Calculated properties

Crystal & Symmetry & Case & Method & Remark & Result \\
\hline
α-cristobalite SiO$_2$(101) surface with 4.9 single silanol groups per nm² & - & band of the bend of OH bonded to Hf and Si (one mode per cell) at the reacting site before the step O-HfI3* + NH3 → O-HfI2(NH2)* + HI (earlier: HfI4 binds at O-H and loses I as HI), supercell cross-section 1.6 nm² & r2SCAN+rVV10 & not checked against measurements & infrared intensity (per cell, field normal to the surface) 100 km/mol \\
gaseous SnMe3(O2CH) & - & name: (formato)trimethyltin & binary-encounter-Bethe (BEB) theory on G0W0 levels//ωB97X-D3(BJ) & not checked against measurements & total electron-impact ionization cross section at 100 eV 18.1 Å²; total electron-impact ionization cross section at 200 eV 14.5 Å²; total electron-impact ionization cross section at 500 eV 8.55 Å²; total electron-impact ionization cross section at 1000 eV 5.19 Å² \\
bare W(110) surface & - & surface W atom (bonded to 10 W, and to Cl and Zr of the adsorbate; 0.1 Å above the adsorbate-free surface's top heavy atom; one of 4 alike) beside intact adsorbed ZrCl4, at a coverage of 0.88/nm² & r2SCAN+rVV10 & partly dissociated, with a bond stretched by over 18% & shortest bond length W-W 2.73 Å; longest bond length W-W 3.26 Å; bond length W-Cl (to the adsorbate) 2.55 Å; bond length W-Zr (to the adsorbate) 2.87 Å \\
a-InGaZnO (In:Ga:Zn = 2:1:3) & - & O atom (bonded to 2 In and 1 Ga; 2.86 Å from the defect) at an O vacancy holding two H (charge 0; as two H on metals; the missing O was bonded to 3 In and 1 Zn; nearest metals In at 2.0 Å, In at 2.1 Å, Zn at 2.5 Å, In at 2.6 Å and Zn at 3.2 Å) & LAK on r2SCAN geometries & such values missed their lab check; a learned potential made the glass & quadrupole coupling C_Q of ¹⁷O 4.09 MHz \\
wurtzite ZnO & P63mc & vacancy of Zn next to interstitial H, net spin 1 μB at charge 0 and 0 μB at charge -1 & r²SCAN & depends on the cell's size; such energies were too low in their lab check & vertical emission energy if radiative (electron capture at charge 0) 0.80 eV; vertical photoionization energy (hole release from charge 0) 0.46 eV \\
amorphous In-Ga-Zn oxide (In:Ga:Zn = 1:1:2) & - & Ga atom (bonded to 4 O; 3.24 Å from the defect) at interstitial H (charge -1; as a hydroxyl; nearest metals Zn at 2.4 Å, Zn at 2.4 Å, Zn at 2.5 Å, Zn at 2.8 Å and In at 2.9 Å) & r²SCAN & not checked against measurements; a learned potential made the glass; it may ionize in a larger cell; metals trap two of the electrons, and in HSE06 such forms are almost never as stable as charge +1; includes a lasting rearrangement of the glass; without the cell's charged background, about 0.2 eV higher per unit of positive charge; with the core hole its sign may differ & initial-state Ga 1s binding-energy shift (relative to its element's mean in the defect-free film) -0.28 eV; initial-state Ga 1s binding-energy shift (relative to the same atom without the defect) -0.28 eV \\
aluminum monophosphide (AlP) & F$\bar{4}$3m & under uniaxial tension along [110], all other stress components relaxed & r²SCAN & this method missed its lab check & ideal tensile strength (first peak of the true stress) 19.0 GPa; ratio of the ideal strength to the Young's modulus 0.138 \\
gallium mononitride (GaN) & - & Be–vacancy complex (BeGa–VN), spin state with total moment 0 μB for defect charge +2 and 1 μB for defect charge +1 & DD-r2SCAN + one-dimensional multiphonon theory with HSE06 coupling & one charge is never the lowest (negative U); from an extrapolated curve; other routes probably dominate; such values missed their lab check badly, and real capture can be far faster & direct multiphonon capture cross-section at 300 K (electron capture at charge +2) 1.6e-17 cm² \\
antipolar Pbca phase of Hf$_{0.5}$Zr$_{0.5}$O$_2$ with Ba and Ta substituted on 3.12% and 6.25% of the cation sites, respectively & - & relaxed lattice parameters and positions (zero stress), one Zr$_{15}$Hf$_{14}$Ta$_2$BaO$_{64}$ SQS, no configurational averaging & r2SCAN+rVV10 & - & effective coordination number of Ba 7.1; mean bond length of Ba 2.497 Å; effective coordination number of O 3.3; mean bond length of O 2.134 Å \\
indium zinc oxide (amorphous, 1 In per 5 Zn) & - & Zn atom (bonded to 4 O; to 5 O without the defect; 2.42 Å from the defect) at interstitial H (charge -1; as a hydroxyl; nearest metals Zn at 2.4 Å, Zn at 2.5 Å, Zn at 2.7 Å, Zn at 2.8 Å and In at 2.8 Å) & r²SCAN & such values missed their lab check; a learned potential made the glass; it may ionize in a larger cell; metals trap two of the electrons, and in HSE06 such forms are almost never as stable as charge +1; includes a lasting rearrangement of the glass & quadrupole coupling C_Q of ⁶⁷Zn 19.6 MHz; field-gradient asymmetry η 0.57 \\
SnO$_2$ glass & - & one triplet O2 molecule & transition-state theory on rev-vdW-DF2 on r2SCAN+rVV10 geometries & not checked against measurements; a learned potential made the glass; the search can miss sites where the gas takes an electron or reacts; uncertain by an order of magnitude or more; a real film may be far more permeable; in some cells the gas is partly an ion, which semilocal DFT favours, or some of the gas's spin passes to the glass, or a lower path may be missing, or what the saddle joins is unconfirmed, or the barrier is only a lower bound for its path, or the top is approximate, as no saddle converged, or one of the path's saddles is unconfirmed, so the barrier may be too low & log10 of the permeability in mol/(m s Pa) (dilute gas, 25 °C, median over 5 cells) -79.5; log10 of the permeability in mol/(m s Pa) (dilute gas, 200 °C, median over 5 cells) -55.9; log10 of the permeability in mol/(m s Pa) (dilute gas, 400 °C, median over 5 cells) -44.1 \\
nitrided SiO$_2$ film on the polar 4H-SiC surfaces & - & O atom (bonded to 1 H at 0.97 Å and 2 Si at 1.77 to 1.80 Å; bonded to the added H; 0.9 Å into the amorphous SiO2 from the interface at the Si face (0001) of 4H-SiC) at interstitial H (charge +1; 1.4 Å into the amorphous SiO2 from the interface at the Si face (0001) of 4H-SiC) in a stack & r2SCAN ΔSCF on HSE06 geometries & atoms' shifts narrowly missed their lab check; one small model of the interface & core-level O 1s binding-energy shift (relative to the mean line inside the amorphous SiO2 without the defect) 2.77 eV \\
Ga3AlP4 & P-43m & Y on Al's site, an ordered alloy, with the pure elements as reservoirs & r2SCAN with HSE06 band edges & not checked against measurements & formation energy with Fermi level in mid gap 0.31 eV; most stable charge with Fermi level in mid gap 0.00 e \\
Sn on Ga's site with added H near the interface of amorphous HfO2 on amorphous InGa3Zn2O8 & - & 1.2 Å into the amorphous InGa3Zn2O8 from interface 1 & HISS & one site in one model; includes a wider rearrangement of the stack; not checked against measurements & binding energy (positive if bound) relative to a free H atom (charge +1 before and after) 1.10 eV; binding energy (positive if bound) relative to a free H atom (Fermi level at the VBM of amorphous InGa3Zn2O8) 6.35 eV; binding energy (positive if bound) relative to a free H atom (Fermi level at mid-gap of amorphous InGa3Zn2O8) 4.44 eV; binding energy (positive if bound) relative to a free H atom (Fermi level at the CBM of amorphous InGa3Zn2O8) 2.54 eV \\
a-InGaZnO$_4$ with 6.9 surface OH sites per nm² & - & band of the bend of OH bonded to Ga and W (mixed with the W-F stretch of F bonded to W; the lower in wavenumber of 2 such; one mode per cell) at the reacting site before the step O-H* + O-WF5* → (O)2WF4* + HF (earlier: WF6 binds at O-H and loses F as HF), supercell cross-section 1.2 nm² & rev-vdW-DF2 & not checked against measurements; one small patch, and a learned potential made the glass & infrared intensity (per cell, field normal to the surface) 57 km/mol \\
amorphous In-Zn oxide (In:Zn = 5:1) & - & O atom (bonded to 3 In; 2.87 Å from the defect) at an O vacancy holding two H (charge +2; as one H on metal and a hydroxyl; the missing O was bonded to 3 In; nearest metals In at 1.9 Å, In at 2.2 Å, In at 2.7 Å, In at 3.1 Å and In at 3.3 Å) & r²SCAN & not checked against measurements; a learned potential made the glass; without the cell's charged background, about 0.2 eV higher per unit of positive charge; with the core hole its sign may differ & initial-state O 1s binding-energy shift (relative to its element's mean in the defect-free film) -0.31 eV; initial-state O 1s binding-energy shift (relative to the same atom without the defect) 0.02 eV \\